Calculated properties

Formula	Space group	System	Theory	Electron affinity [eV]
LaInIrO₆(101̄0) surface	P3̄1c	outermost layer In (out of InIrO₂), subsurface 2 O, IrO₂ (out of InIrO₂), 2 O, 2 La, 2 O and InIrO₂, from the bulk band edges	HSE	4.40
Cd2OS	Cm	(30-1) surface, ending in 2 Cd over CdO2S2, from the bulk band edges	r²SCAN	5.28